DFT results

* RbScS2, (11-20) film, about 10 Å thick, with Na for the outermost Rb: HSE06 electron affinity 2.83 eV
* Sc2S2Te in Immm, (010) surface, 7.6 Å film: EV93 electron affinity 3.69 eV
* HgPtCl6 in C2/m, 2D slab, 1 layer: HSE06+D3 electron affinity 5.15 eV
* (010)-oriented SrCuInSe3 surface in P21/m, 10.1 Å film: PBEsol electron affinity 3.99 eV